With r2SCAN, we obtain for RuCoTc2 [Cmcm] a V/N of 12.9 A^3/atom.

With HSE06, we obtain for CuGeTeO6 [C2] a calculated direct gap Eg^dir of 3.63 eV.

Calculations on Mg2SrBr6 [P-31m] with r2SCAN yield a ρ of 3.75 g/cm3, an energy above the convex hull of competing phases of 27 meV atom⁻¹ and a cohesive energy per atom of 3.39 eV/atom.

With r²SCAN+rVV10, we obtain for Cd(HF)F2·H2O(010) [Cmc2_1] a VBM depth below vacuum (semi-local functional) of 8.83 eV and an electron affinity at the semilocal level of 4.50 eV.

With r2SCAN, we obtain for Ga3Ag5Te8 [P-4] a V/N of 30.8 A^3/atom.

With RPBE, we obtain for SmLiSi(001) [P4/nmm] (slab: large) a hydrogen adsorption energy calculated with the RPBE functional of 0.22 eV, a RPBE Ead(CO) of -0.67 eV and a H adsorption energy minus CO adsorption energy (RPBE) of 0.89 eV.

Calculations on Al2MgSe4 [R-3m] with HSE06+D3 yield a calculated direct gap Eg^dir of 2.26 eV, a calculated energy gap including spin-orbit interaction of 2.12 eV, a ρ of 4.08 g/cm3 and an energy above the convex hull of competing phases of 43 meV atom⁻¹.

Calculations on Ir4Cu4CaBa7O24 [P2] with r²SCAN+U yield a K0 of 117 GPa.

Calculations on Ca8Ga12O27 [R3m] with the Bethe-Salpeter equation (on r²SCAN's bands) yield a Bethe-Salpeter binding energy Eb of the first singlet exciton of 1.505 eV, a first bright exciton energy above S1 of 1495 meV, a splitting between the lowest singlet and the first non-dark singlet of 0.000 meV, a first bright exciton's total oscillator strength of 0.64 per nm³, an oscillator strength f of the lowest-energy bright exciton, maximized over light polarization of 1.0 per nm³ and an exciton singlet–triplet splitting of 1021.8 meV.

With r2SCAN, we obtain for Ta6Zn3LaBa8O27 [P-31m] a K0 of 156 GPa.

Calculations on MgSb2Te2 [R-3m] with r²SCAN+rVV10 yield a V/N of 28.9 A^3/atom.

With r2SCAN, we obtain for GdAg7ZnSn3Te4Se8 [P1] a V/N of 29.0 A^3/atom.